Calculated properties

Ga3Al2P4Bi in R3m by r2SCAN => theoretical density 4.432 g/cm3, nearest-neighbor distance averaged over all atoms 2.392 angstrom, cell parameter a 3.973 angstrom, c lattice constant 49.01 angstrom, average nearest-neighbor distance at the 4-coordinate Bi site 2.633 angstrom
CaTiF6 in Fm-3m, (001) in-plane biaxial strain of +1% by HSE06 => theoretical density 2.333 g/cm3, nearest-neighbor distance averaged over all atoms 1.920 angstrom, minimum first-shell distance around F 1.868 angstrom, maximum distance from F to its first-shell neighbors 1.875 angstrom, strain perpendicular to the (001) plane -0.153 %
BePb3S2Se2 in R3m by r2SCAN => theoretical density 5.920 g/cm3, nearest-neighbor distance averaged over all atoms 2.583 angstrom, cell parameter a 3.833 angstrom, c lattice constant 56.38 angstrom, average nearest-neighbor distance at the 4-coordinate Pb site 2.980 angstrom
Li2CaAsP in Cm by r2SCAN => theoretical density 2.943 g/cm3, nearest-neighbor distance averaged over all atoms 2.569 angstrom, cell parameter a 10.62 angstrom, b lattice parameter 5.824 angstrom, c lattice constant 10.23 angstrom, β (conventional cell) 121.1 deg